Calculated properties

| crystal | symmetry | system | theory | remark | result |
|---|---|---|---|---|---|
| hexagonal MoP | P-6m2, #187 | substrate-free layer, 1.13 nm thick, parallel to the (11-20) plane, 7 ML, T = 300 K, I ∥ [1-100] | r2SCAN meta-GGA | not checked against measurements; magnetic here, unlike the bulk, perhaps spuriously; functionals differ widely on its moments | ballistic conductance per width (Fermi level shifted by -0.2 eV) 5.09 G₀/nm; ballistic conductance per width (Fermi level shifted by -0.1 eV) 4.75 G₀/nm; ballistic conductance per width (Fermi level shifted by +0.1 eV) 4.54 G₀/nm; ballistic conductance per width (Fermi level shifted by +0.2 eV) 4.56 G₀/nm |
| Ru | P63/mmc | free-standing 1.88 nm thick (10-10) film, 16 atomic layers, both faces Ru-terminated and cut 0.78 Å above the next layer, 300 K, current along [1-210] | RPBE on rescaled r2SCAN geometries | not checked against measurements; functionals differ widely on its moments | ballistic conductance per width (Fermi level shifted by -0.2 eV) 31.2 G₀/nm; ballistic conductance per width (Fermi level shifted by -0.1 eV) 31.3 G₀/nm; ballistic conductance per width (Fermi level shifted by +0.1 eV) 30.3 G₀/nm; ballistic conductance per width (Fermi level shifted by +0.2 eV) 30.8 G₀/nm |
| NiSi | Pnma | free-standing 0.67 nm thick (010) film, 4 atomic layers, 300 K, current along [100] | r2SCAN meta-GGA | not checked against measurements | ballistic conductance per width (Fermi level shifted by -0.2 eV) 5.36 G₀/nm; ballistic conductance per width (Fermi level shifted by -0.1 eV) 5.75 G₀/nm; ballistic conductance per width (Fermi level shifted by +0.1 eV) 5.44 G₀/nm; ballistic conductance per width (Fermi level shifted by +0.2 eV) 4.86 G₀/nm |
| cubic Mo | Im-3m, #229 | substrate-free layer, 1.78 nm thick, parallel to the (110) plane, 8 ML, T = 300 K, I ∥ [001] | PBEsol on rescaled r2SCAN geometries | not checked against measurements | ballistic conductance per width (Fermi level shifted by -0.2 eV) 31.6 G₀/nm; ballistic conductance per width (Fermi level shifted by -0.1 eV) 31.7 G₀/nm; ballistic conductance per width (Fermi level shifted by +0.1 eV) 33.0 G₀/nm; ballistic conductance per width (Fermi level shifted by +0.2 eV) 34.6 G₀/nm |
| cubic Ir | Fm-3m, #225 | substrate-free layer, 2.32 nm thick, parallel to the (110) plane, 17 ML, T = 300 K, I ∥ [1-10] | r2SCAN meta-GGA | not checked against measurements | ballistic conductance per width (Fermi level shifted by -0.2 eV) 42.9 G₀/nm; ballistic conductance per width (Fermi level shifted by -0.1 eV) 44.7 G₀/nm; ballistic conductance per width (Fermi level shifted by +0.1 eV) 47.3 G₀/nm; ballistic conductance per width (Fermi level shifted by +0.2 eV) 48.3 G₀/nm |
| orthorhombic TiSi | Pnma, #62 | substrate-free layer, 0.54 nm thick, parallel to the (010) plane, 3 ML, T = 300 K, I ∥ [001] | RPBE on rescaled r2SCAN geometries | not checked against measurements | ballistic conductance per width (Fermi level shifted by -0.2 eV) 3.20 G₀/nm; ballistic conductance per width (Fermi level shifted by -0.1 eV) 2.51 G₀/nm; ballistic conductance per width (Fermi level shifted by +0.1 eV) 2.49 G₀/nm; ballistic conductance per width (Fermi level shifted by +0.2 eV) 1.59 G₀/nm |
| cubic Co | Fm-3m, #225 | substrate-free layer, 0.49 nm thick, parallel to the (110) plane, 4 ML, T = 300 K, I ∥ [001] | DFT (PBEsol) | not checked against measurements | ballistic conductance per width 8.55 G₀/nm; ballistic conductance per cross-sectional area 1.35 ×10¹⁵ S/m²; ratio to the bulk's ballistic conductance per area 0.776; ratio to the bulk's conductivity (at the same constant relaxation time) 0.825; share of the ballistic conductance in the majority spin channel 38 % |
| cubic AlRu | Pm-3m, #221 | substrate-free layer, 0.63 nm thick, parallel to the (110) plane, slab of 3 atomic layers, ordered N adlayer (7.9 atoms/nm²) on the top surface, 300 K, transport along [1-10] | PBEsol on rescaled r2SCAN geometries | not checked against measurements | ballistic conductance per width (Fermi level shifted by -0.2 eV) 4.29 G₀/nm; ballistic conductance per width (Fermi level shifted by -0.1 eV) 4.11 G₀/nm; ballistic conductance per width (Fermi level shifted by +0.1 eV) 3.16 G₀/nm; ballistic conductance per width (Fermi level shifted by +0.2 eV) 3.53 G₀/nm |
| cubic W | Im-3m, #229 | substrate-free layer, 0.67 nm thick, parallel to the (110) plane, slab of 3 atomic layers, ordered N adlayer (7 atoms/nm²) on the top surface, 300 K, transport along [1-1-1] | PBEsol + non-self-consistent spin-orbit coupling on rescaled r2SCAN geometries | not checked against measurements | ballistic conductance per width (Fermi level shifted by -0.2 eV) 7.66 G₀/nm; ballistic conductance per width (Fermi level shifted by -0.1 eV) 7.97 G₀/nm; ballistic conductance per width (Fermi level shifted by +0.1 eV) 6.93 G₀/nm; ballistic conductance per width (Fermi level shifted by +0.2 eV) 6.98 G₀/nm |
| cubic AlNi | Pm-3m, #221 | substrate-free layer, 1.82 nm thick, parallel to the (110) plane, slab of 9 atomic layers, ordered H adlayer (8.6 atoms/nm²) on the top surface, 300 K, transport along [001] | RPBE on rescaled r2SCAN geometries | not checked against measurements | ballistic conductance per width 18.9 G₀/nm; ballistic conductance per cross-sectional area 0.789 ×10¹⁵ S/m²; ratio to the bulk's ballistic conductance per area 0.817; ratio to the bulk's conductivity (at the same constant relaxation time) 0.636; ratio to the clean film's ballistic conductance (along the same crystal direction) 0.813 |
| cubic AlIr | Pm-3m, #221 | substrate-free layer, 1.06 nm thick, parallel to the (110) plane, slab of 5 atomic layers, ordered O adlayer (7.9 atoms/nm²) on the top surface, 300 K, transport along [1-10] | r2SCAN meta-GGA | not checked against measurements | ballistic conductance per width 3.97 G₀/nm; ballistic conductance per cross-sectional area 0.291 ×10¹⁵ S/m²; ratio to the bulk's ballistic conductance per area 0.950; ratio to the bulk's conductivity (at the same constant relaxation time) 0.664; ratio to the clean film's ballistic conductance (along the same crystal direction) 0.550 |
| orthorhombic PtSi | Pnma, #62 | substrate-free layer, 0.18 nm thick, parallel to the (010) plane, 1 ML, T = 300 K, I ∥ [001] | PBEsol + non-self-consistent spin-orbit coupling on rescaled r2SCAN geometries | not checked against measurements; as cut, the layer is separate chains rather than a bonded sheet; partly reconstructed from the ideal cut | ballistic conductance per width 0.904 G₀/nm; ballistic conductance per cross-sectional area 0.389 ×10¹⁵ S/m²; ratio to the bulk's ballistic conductance per area 1.00; ratio to the bulk's conductivity (at the same constant relaxation time) 0.463 |
| orthorhombic TiSi$_2$ | Fddd, #70 | substrate-free layer, 0.5 nm thick, parallel to the (111) plane, slab of 8 atomic planes at 300 K, two silicon-terminated surfaces, each cut 0.28 Å above the next silicon plane, current flow parallel to [10-1], indexed with a shortest and c longest | r2SCAN meta-GGA | not checked against measurements; partly reconstructed from the ideal cut | ballistic conductance per width 3.30 G₀/nm; ballistic conductance per cross-sectional area 0.516 ×10¹⁵ S/m²; ratio to the bulk's ballistic conductance per area 0.886; ratio to the bulk's conductivity (at the same constant relaxation time) 0.602 |
| cubic Cu | Fm-3m, #225 | substrate-free layer, 3.1 nm thick, parallel to the (111) plane, slab of 15 atomic layers, ordered F adlayer (9 atoms/nm²) on the top surface, 300 K, transport along [1-21] | PBEsol on rescaled r2SCAN geometries | not checked against measurements | ballistic conductance per width 39.9 G₀/nm; ballistic conductance per cross-sectional area 1.00 ×10¹⁵ S/m²; ratio to the bulk's ballistic conductance per area 0.882; ratio to the bulk's conductivity (at the same constant relaxation time) 0.753; ratio to the clean film's ballistic conductance (along the same crystal direction) 0.915 |
| tetragonal MoSi$_2$ | I4/mmm, #139 | substrate-free layer, 0.59 nm thick, parallel to the (101) plane, 6-atomic-layer slab, both surfaces Si-terminated, unrelaxed spacing of 0.99 Å to the subsurface Mo layer, ordered Cl adlayer (7.4 atoms/nm²) on the top surface, T = 300 K, transport along [1-1-1] | r2SCAN meta-GGA | not checked against measurements; the adsorbed atoms are so close that they probably repel and overlap | ballistic conductance per width (Fermi level shifted by -0.2 eV) 2.23 G₀/nm; ballistic conductance per width (Fermi level shifted by -0.1 eV) 2.59 G₀/nm; ballistic conductance per width (Fermi level shifted by +0.1 eV) 2.70 G₀/nm; ballistic conductance per width (Fermi level shifted by +0.2 eV) 2.45 G₀/nm |
| cubic Al | Fm-3m, #225 | substrate-free layer, 1.13 nm thick, parallel to the (110) plane, 8 ML, T = 300 K, I ∥ [001] | RPBE on rescaled r2SCAN geometries | not checked against measurements | ballistic conductance per width 18.8 G₀/nm; ballistic conductance per cross-sectional area 1.27 ×10¹⁵ S/m²; ratio to the bulk's ballistic conductance per area 0.829; ratio to the bulk's conductivity (at the same constant relaxation time) 0.711 |
| orthorhombic RhSi | Pnma, #62 | substrate-free layer, 0.32 nm thick, parallel to the (001) plane, 4 atomic planes, Si termination top and bottom, bulk-truncated d$_{12}$(Si–Rh) = 0.93 Å, 300 K, I ∥ [100] | RPBE on rescaled r2SCAN geometries | not checked against measurements; the relaxation wasn't fully converged; functionals differ widely on its moments | ballistic conductance per width (Fermi level shifted by -0.2 eV) 2.75 G₀/nm; ballistic conductance per width (Fermi level shifted by -0.1 eV) 3.35 G₀/nm; ballistic conductance per width (Fermi level shifted by +0.1 eV) 4.05 G₀/nm; ballistic conductance per width (Fermi level shifted by +0.2 eV) 3.89 G₀/nm |
| cubic Au | Fm-3m, #225 | substrate-free layer, 0.95 nm thick, parallel to the (111) plane, 4 ML, T = 300 K, I ∥ [1-21] | PBEsol on rescaled r2SCAN geometries | not checked against measurements | ballistic conductance per width 10.7 G₀/nm; ballistic conductance per cross-sectional area 0.879 ×10¹⁵ S/m²; ratio to the bulk's ballistic conductance per area 0.995; ratio to the bulk's conductivity (at the same constant relaxation time) 1.02 |
| Rh | Fm-3m | free-standing 1.14 nm thick (100) film, 6 atomic layers, with 6.9 O atoms/nm² adsorbed in an ordered layer on the top face, 300 K, current along [011] | RPBE on rescaled r2SCAN geometries | not checked against measurements | ballistic conductance per width (Fermi level shifted by -0.2 eV) 19.6 G₀/nm; ballistic conductance per width (Fermi level shifted by -0.1 eV) 19.6 G₀/nm; ballistic conductance per width (Fermi level shifted by +0.1 eV) 18.9 G₀/nm; ballistic conductance per width (Fermi level shifted by +0.2 eV) 19.6 G₀/nm |
| hexagonal Os | P6$_3$/mmc, #194 | substrate-free layer, 1.51 nm thick, parallel to the (0001) plane, 7 ML, T = 300 K, I ∥ [1-100] | r2SCAN meta-GGA | not checked against measurements | ballistic conductance per width 26.5 G₀/nm; ballistic conductance per cross-sectional area 1.36 ×10¹⁵ S/m²; ratio to the bulk's ballistic conductance per area 1.21; ratio to the bulk's conductivity (at the same constant relaxation time) 1.02 |
| Al3Ti | I4/mmm | free-standing 1.14 nm thick (112) film, D022 structure, 5 atomic layers, 300 K, current along [11-1] | RPBE on rescaled r2SCAN geometries | not checked against measurements; functionals differ widely on its moments | ballistic conductance per width 6.80 G₀/nm; ballistic conductance per cross-sectional area 0.455 ×10¹⁵ S/m²; ratio to the bulk's ballistic conductance per area 0.906; ratio to the bulk's conductivity (at the same constant relaxation time) 0.612 |
| cubic CoSi$_2$ | Fm-3m, #225 | substrate-free layer, 0.75 nm thick, parallel to the (110) plane, slab of 4 atomic layers, ordered H adlayer (5 atoms/nm²) on the top surface, 300 K, transport along [1-10] | r2SCAN meta-GGA | not checked against measurements | ballistic conductance per width 6.52 G₀/nm; ballistic conductance per cross-sectional area 0.672 ×10¹⁵ S/m²; ratio to the bulk's ballistic conductance per area 0.841; ratio to the bulk's conductivity (at the same constant relaxation time) 0.478; ratio to the clean film's ballistic conductance (along the same crystal direction) 0.898 |
| TaAs | I41md | free-standing 1.21 nm thick (100) film, 7 atomic layers, 300 K, current along [010] | PBEsol on rescaled r2SCAN geometries | not checked against measurements; functionals differ widely on its moments | ballistic conductance per width (Fermi level shifted by -0.2 eV) 3.95 G₀/nm; ballistic conductance per width (Fermi level shifted by -0.1 eV) 3.29 G₀/nm; ballistic conductance per width (Fermi level shifted by +0.1 eV) 2.50 G₀/nm; ballistic conductance per width (Fermi level shifted by +0.2 eV) 2.66 G₀/nm |
| NbAs | I41md | free-standing 1.77 nm thick (001) film, 12 atomic layers, unlike faces with the top one Nb-terminated, with 8.3 O atoms/nm² adsorbed in an ordered layer on the top face, 300 K, current along the more conductive in-plane <100> axis | PBEsol on rescaled r2SCAN geometries | not checked against measurements | ballistic conductance per width (Fermi level shifted by -0.2 eV) 7.39 G₀/nm; ballistic conductance per width (Fermi level shifted by -0.1 eV) 6.99 G₀/nm; ballistic conductance per width (Fermi level shifted by +0.1 eV) 5.22 G₀/nm; ballistic conductance per width (Fermi level shifted by +0.2 eV) 5.49 G₀/nm |
| cubic Ag | Fm-3m, #225 | substrate-free layer, 1.16 nm thick, parallel to the (110) plane, 8 ML, T = 300 K, I ∥ [001] | PBEsol on rescaled r2SCAN geometries | not checked against measurements | ballistic conductance per width (Fermi level shifted by -0.2 eV) 11.4 G₀/nm; ballistic conductance per width (Fermi level shifted by -0.1 eV) 11.5 G₀/nm; ballistic conductance per width (Fermi level shifted by +0.1 eV) 11.5 G₀/nm; ballistic conductance per width (Fermi level shifted by +0.2 eV) 11.7 G₀/nm |
| tetragonal Al$_2$Cu | I4/mcm, #140 | substrate-free layer, 0.57 nm thick, parallel to the (110) plane, ordered nitrogen adsorption at 4.9 atoms/nm² on the upper face of a slab of 5 atomic planes, each side ending in Al initially 1.35 Å from the Al plane beneath, conduction along [1-1-1] at 300 K | r2SCAN meta-GGA | not checked against measurements | ballistic conductance per width (Fermi level shifted by -0.2 eV) 3.13 G₀/nm; ballistic conductance per width (Fermi level shifted by -0.1 eV) 4.59 G₀/nm; ballistic conductance per width (Fermi level shifted by +0.1 eV) 5.41 G₀/nm; ballistic conductance per width (Fermi level shifted by +0.2 eV) 4.60 G₀/nm |
| Ta | Im-3m | free-standing 0.66 nm thick (100) film, 4 atomic layers, 300 K, current along [011] | PBEsol + non-self-consistent spin-orbit coupling on rescaled r2SCAN geometries | not checked against measurements | ballistic conductance per width 7.33 G₀/nm; ballistic conductance per cross-sectional area 0.866 ×10¹⁵ S/m²; ratio to the bulk's ballistic conductance per area 0.480; ratio to the bulk's conductivity (at the same constant relaxation time) 0.240 |
| cubic NiSi$_2$ | Fm-3m, #225 | substrate-free layer, 0.62 nm thick, parallel to the (111) plane, 6-atomic-layer slab, both surfaces Si-terminated, unrelaxed spacing of 0.78 Å to the subsurface Ni layer, ordered Cl adlayer (8 atoms/nm²) on the top surface, T = 300 K, transport along [1-21] | RPBE on rescaled r2SCAN geometries | not checked against measurements | ballistic conductance per width (Fermi level shifted by -0.2 eV) 6.54 G₀/nm; ballistic conductance per width (Fermi level shifted by -0.1 eV) 6.94 G₀/nm; ballistic conductance per width (Fermi level shifted by +0.1 eV) 3.73 G₀/nm; ballistic conductance per width (Fermi level shifted by +0.2 eV) 3.49 G₀/nm |
| WSi2 | I4/mmm | free-standing 0.39 nm thick (001) film, 3 atomic layers, both faces Si-terminated and cut 1.29 Å above the next W layer, 300 K, current along [010] | PBEsol + non-self-consistent spin-orbit coupling on rescaled r2SCAN geometries | not checked against measurements; a lower magnetic state may have been missed | ballistic conductance per width (Fermi level shifted by -0.2 eV) 6.59 G₀/nm; ballistic conductance per width (Fermi level shifted by -0.1 eV) 7.11 G₀/nm; ballistic conductance per width (Fermi level shifted by +0.1 eV) 5.00 G₀/nm; ballistic conductance per width (Fermi level shifted by +0.2 eV) 5.18 G₀/nm |
| TiN | Fm-3m | free-standing 1.8 nm thick (110) film, 12 atomic layers, 300 K, current along [001] | PBEsol on rescaled r2SCAN geometries | not checked against measurements; functionals differ widely on its moments | ballistic conductance per width 23.7 G₀/nm; ballistic conductance per cross-sectional area 1.03 ×10¹⁵ S/m²; ratio to the bulk's ballistic conductance per area 0.908; ratio to the bulk's conductivity (at the same constant relaxation time) 0.740 |
| tetragonal AlTi | P4/mmm, #123 | substrate-free layer, 1.83 nm thick, parallel to the (001) plane, indices of the four-atom cell, 9 atomic layers, both faces Al-terminated, 300 K, current along [100] | RPBE on rescaled r2SCAN geometries | not checked against measurements | ballistic conductance per width 15.4 G₀/nm; ballistic conductance per cross-sectional area 0.647 ×10¹⁵ S/m²; ratio to the bulk's ballistic conductance per area 0.762; ratio to the bulk's conductivity (at the same constant relaxation time) 0.688 |
| cubic AlRh | Pm-3m, #221 | substrate-free layer, 4 nm thick, parallel to the (110) plane, 19 ML, T = 300 K, I ∥ [1-10] | PBEsol + non-self-consistent spin-orbit coupling on rescaled r2SCAN geometries | not checked against measurements | ballistic conductance per width 18.7 G₀/nm; ballistic conductance per cross-sectional area 0.363 ×10¹⁵ S/m²; ratio to the bulk's ballistic conductance per area 0.861; ratio to the bulk's conductivity (at the same constant relaxation time) 0.725 |